{"compound": "tetragonal Ge6Si3C", "space_group": "I-4m2", "method": "PET-OMat-S (machine-learned potential)", "volume [Å³/atom]": 20.1}
{"compound": "tetragonal TiFe4Si3", "space_group": "P4/mmm", "system": "under biaxial strain of -2% in the (001) plane", "method": "HSE06 hybrid DFT", "calculated smallest direct gap [eV]": 1.081}